Formula	Case	Method	Remark	Result
bare Mo(110)	reaction AlEt3 → C6H14Al* + H* (by C-H scission; AlEt3 = triethylaluminium) at a full inhibitor layer of butanethiol (bound by BuSH → C4H9S* + ½ H2; 5.9 per nm²), 1.54 nm² cell, gas at 10 Pa	transition-state theory on r2SCAN+rVV10	not checked against measurements; a structure isn't fully relaxed; from a constrained structure, not a true saddle; the inhibitors move aside, over an unknown barrier; with estimated vibrations	activation energy for reaction out of the adsorbed state from the Arrhenius equation at 250 °C 2.92 eV; log10 of the attempt frequency for reaction from the adsorbed state in s⁻¹ at 250 °C 10.7; log10[k(250 °C)/s⁻¹] for the adsorbed precursor state reacting -17.5; log10 of the fraction of impinging molecules that react at 250 °C -30.7
amorphous SiO2 with 4.1 OH/nm²	reaction O-H* + Ru(tmm)(CO)3 → O-Ru(CO)3(tmm·H)* (Ru(tmm)(CO)3 = tricarbonyl(trimethylenemethane)ruthenium) at a full inhibitor layer of 2,2,6,6-tetramethyl-3,5-heptanedione (enol) (bound by Hthd + OH* → C11H19O2* + H2O; 1.4 per nm²), less one molecule per cell,, 1.45 nm² cell, gas at 10 Pa	transition-state theory on ωB97M-V//r2SCAN+rVV10	not checked against measurements; one patch of a glass that a learned potential made; the slab has a lower form; with estimated vibrations	activation energy for reaction out of the adsorbed state from the Arrhenius equation at 250 °C 1.05 eV; log10[k(250 °C)/s⁻¹] for the adsorbed precursor state reacting 2.1; log10 kr (reverse reaction, kr in s⁻¹) at 250 °C 1.6; log10 of the site-normalized forward reaction rate in s⁻¹ at 250 °C, treating the reaction as irreversible -3.9
pristine Cu(111)	reaction [C4H9O3P]H* + Hf(OtBu)4 → [C4H9O3P]Hf(OtBu)3* + tBuOH (Hf(OtBu)4 = tetrakis(tert-butoxo)hafnium) at a full inhibitor layer of butylphosphonic acid (bound by BuPO3H2 → PC4H10O3* + ½ H2; 5.4 per nm²), less one molecule per cell,, 1.48 nm² cell, gas at 10 Pa	transition-state theory on rev-vdW-DF2//r2SCAN+rVV10	not checked against measurements; a higher saddle may lie on the way; an unconfirmed saddle; the reference layer relaxed to a lower form; with estimated vibrations	activation energy for reaction out of the adsorbed state from the Arrhenius equation at 250 °C 3.09 eV; log10[k(250 °C)/s⁻¹] for the adsorbed precursor state reacting -17.1; log10 of the fraction of impinging molecules that react at 250 °C -32.6
pristine W(110)	reaction C4H10O3P* + H2O → BuPO3H2 + OH* at a full inhibitor layer of butylphosphonic acid (bound by BuPO3H2 → PC4H10O3* + ½ H2; 5.4 per nm²), 1.48 nm² cell, gas at 10 Pa	transition-state theory on r2SCAN+rVV10	this method missed its lab check on layers' densities and losses	activation energy for reaction out of the adsorbed state from the Arrhenius equation at 250 °C 1.09 eV; log10 of the attempt frequency for reaction from the adsorbed state in s⁻¹ at 250 °C 13.2; log10[k(250 °C)/s⁻¹] for the adsorbed precursor state reacting 2.7; log10 of the fraction of impinging molecules that react at 250 °C -13.0
amorphous Si3N4 with surface densities of 4.3 NH2 and 4.3 NH per nm²	reaction N-H* + Ru(EtCp)2 → N-Ru(EtCp)* + EtCpH (Ru(EtCp)2 = bis(ethylcyclopentadienyl)ruthenium) at a full inhibitor layer of benzotriazole (bound by benzotriazole + NH2* → C6H4N3* + NH3; 3.4 per nm²), less one molecule per cell,, 1.16 nm² cell, gas at 10 Pa	transition-state theory on HSE06-D3(BJ)//r2SCAN+rVV10	not checked against measurements; its edge-sharing tetrahedra may be unusually reactive; one patch of a glass that a learned potential made; the slab has a lower form; with estimated vibrations	activation energy for reaction out of the adsorbed state from the Arrhenius equation at 250 °C 3.04 eV; log10[k(250 °C)/s⁻¹] for the adsorbed precursor state reacting -16.3; log10 kr (reverse reaction, kr in s⁻¹) at 250 °C 5.7; Arrhenius activation energy for desorption of the gaseous product at 250 °C 0.58 eV; log10 of the rate coefficient for desorption of the gaseous product in s⁻¹ at 250 °C 12.8; log10 of the fraction of impinging molecules that react at 250 °C -24.9
amorphous TiO2 with 4.1 OH/nm²	reaction O-H* + MoO2Cl2 → O-MoO2Cl* + HCl at a full inhibitor layer of bis(dimethylamino)dimethylsilane (bound by SiMe2(NMe2)2 + H* → SiC4H12N* + C2H7N; 2.0 per nm²), less one molecule per cell,, 1.46 nm² cell, gas at 10 Pa	transition-state theory on HSE06-D3(BJ)//r2SCAN+rVV10	not checked against measurements; one patch of a glass that a learned potential made; with estimated vibrations	activation energy for reaction out of the adsorbed state from the Arrhenius equation at 400 °C 0.87 eV; log10[k(400 °C)/s⁻¹] for the adsorbed precursor state reacting 6.7; log10 kr (reverse reaction, kr in s⁻¹) at 400 °C 8.3; Arrhenius activation energy for desorption of the gaseous product at 400 °C 0.31 eV; log10 of the rate coefficient for desorption of the gaseous product in s⁻¹ at 400 °C 12.7; log10 of the fraction of impinging molecules that react at 400 °C -1.8
amorphous Al2O3 with 7.2 OH/nm²	reaction O-H* + WCl5 → O-WCl4* + HCl at a full inhibitor layer of acetylacetone (enol) (bound by Hacac + OH* → C5H7O2* + H2O; 3.6 per nm²), less one molecule per cell,, 1.11 nm² cell, gas at 10 Pa	transition-state theory on rev-vdW-DF2//r2SCAN+rVV10	not checked against measurements; from a constrained structure, not a true saddle; one patch of a glass that a learned potential made; the slab has a lower form; the top may be a constrained point on the way into the layer; with estimated vibrations	activation energy for reaction out of the adsorbed state from the Arrhenius equation at 400 °C 0.63 eV; log10[k(400 °C)/s⁻¹] for the adsorbed precursor state reacting 8.5; log10 of the fraction of impinging molecules that react at 400 °C -3.8
pristine Ru(0001)	reaction Hf(NMe2)4 → C8H23HfN4* + H* (by C-H scission; Hf(NMe2)4 = tetrakis(dimethylamido)hafnium) at a full inhibitor layer of hexanethiol (bound by HexSH → C6H13S* + ½ H2; 5.7 per nm²), less one molecule per cell,, 1.57 nm² cell, gas at 10 Pa	transition-state theory on optB88-vdW//r2SCAN+rVV10	not checked against measurements; from a constrained structure, not a true saddle; with estimated vibrations	activation energy for reaction out of the adsorbed state from the Arrhenius equation at 250 °C 4.18 eV; log10[k(250 °C)/s⁻¹] for the adsorbed precursor state reacting -31.6; log10 of the fraction of impinging molecules that react at 250 °C -42.5
amorphous HfO2 with 6.7 OH/nm²	reaction [C4H9O3P]H* + MoO2Cl2 → [C4H9O3P]MoO2Cl* + HCl at a full inhibitor layer of butylphosphonic acid (bound by BuPO3H2 + OH* → PC4H10O3* + H2O; 3.3 per nm²), 1.19 nm² cell, gas at 10 Pa	transition-state theory on ωB97M-V//r2SCAN+rVV10	not checked against measurements; an unconfirmed saddle; one patch of a glass that a learned potential made; with estimated vibrations	activation energy for reaction out of the adsorbed state from the Arrhenius equation at 400 °C 0.74 eV; log10[k(400 °C)/s⁻¹] for the adsorbed precursor state reacting 7.7; log10 kr (reverse reaction, kr in s⁻¹) at 400 °C 10.0; log10 of the fraction of impinging molecules that react at 400 °C -4.4
bare (001) face of TiSi2 in the C54 structure (Strukturbericht notation)	reaction MoCl5 → MoCl4* + Cl* at a full inhibitor layer of trimethoxy(propyl)silane (bound by Si(nPr)(OMe)3 → SiC5H13O2* + CH3O*; 1.3 per nm²), less one molecule per cell,, 1.57 nm² cell, gas at 10 Pa	transition-state theory on rev-vdW-DF2//r2SCAN+rVV10	not checked against measurements; from a constrained structure, not a true saddle; the slab has a lower form; with estimated vibrations	activation energy for reaction out of the adsorbed state from the Arrhenius equation at 400 °C 0.16 eV; log10[k(400 °C)/s⁻¹] for the adsorbed precursor state reacting 12.0; log10 kr (reverse reaction, kr in s⁻¹) at 400 °C 9.4; log10 of the site-normalized forward reaction rate in s⁻¹ at 400 °C, treating the reaction as irreversible 4.1
bare TiN(100) slab	reaction C5H7O2* + H2 → Hacac + H* at a full inhibitor layer of acetylacetone (enol) (bound by Hacac → C5H7O2* + ½ H2; 3.4 per nm²), 1.78 nm² cell, gas at 10 Pa	transition-state theory on r2SCAN+rVV10	this method missed its lab check on layers' densities and losses	activation energy for reaction out of the adsorbed state from the Arrhenius equation at 250 °C 1.21 eV; log10 of the attempt frequency for reaction from the adsorbed state in s⁻¹ at 250 °C 11.8; log10[k(250 °C)/s⁻¹] for the adsorbed precursor state reacting 0.2; log10 kr (reverse reaction, kr in s⁻¹) at 250 °C 12.7; Arrhenius activation energy for desorption of the gaseous product at 250 °C 1.16 eV; log10 A (s⁻¹) for desorption of the gaseous product at 250 °C 19.5
4H-SiC(0001), with one OH on each top Si atom	reaction O-H* + MoF6 → O-MoF5* + HF, 0.98 nm² cell, gas at 10 Pa	transition-state theory on r2SCAN+rVV10	this method missed its lab check on sticking probabilities; a higher saddle may lie on the way; an electron probably moves on adsorption; on the hexagonally stacked one of this polytype's two terraces	activation energy for reaction out of the adsorbed state from the Arrhenius equation at 250 °C 0.17 eV; log10 of the attempt frequency for reaction from the adsorbed state in s⁻¹ at 250 °C 9.9; log10[k(250 °C)/s⁻¹] for the adsorbed precursor state reacting 8.3